FeRu3 in I4/mmm
functional: PBEsol+SOC
magnetic moment: 0.00 μ_B/atom

Pb4Fe3O8Cl in P4/mmm
functional: PBEsol
remark: doubtful: the average over energy may be far from the value at the Fermi level itself, and can even change the other way
density of electronic states g(E) within roughly 0.4 eV on either side of the Fermi level: 0.409 states/eV per atom